DFT results

AlAu$_2$Cu$_3$ (Cmmm) was studied in r2SCAN, where its enthalpy of formation equals -0.13 eV atom⁻¹. Within r2SCAN+U, CsCrF6 (R-3m) is found to have an enthalpy of formation of -2.63 eV atom⁻¹.